Computed values

1. BiErO4 (C2/c): r²SCAN electron band mass 0.35 m_0
2. C2H6KO10P2V2 (P-1): r2SCAN+U+rVV10 electron band mass 26.00 m_0
3. BaSr3N2H2 (Cm): r²SCAN electron band mass 1.30 m_0
4. C5H4NO3PSn (P21/c): r2SCAN+rVV10 electron band mass 6.90 m_0
5. RhSr2F7 (P21/c): r²SCAN electron band mass 8.80 m_0
6. Sc3DyLi4Se8 (R-3m): r²SCAN electron band mass 0.67 m_0
7. FeSbO2Cl (P1): r2SCAN+U+rVV10 electron band mass 4.70 m_0
8. K6Tl3Cl14 (P3): r2SCAN+rVV10 electron band mass 18.00 m_0
9. SrV2(P2O7)2 (P-1): r2SCAN+U electron band mass 21.00 m_0
10. CeSbBr6 (C2/m): r2SCAN+rVV10 electron band mass 4.00 m_0
11. NbRb3S4 (Pnma): r2SCAN+rVV10 electron band mass 2.40 m_0
12. AcK2IO6 (Fm-3m): r²SCAN electron band mass 0.54 m_0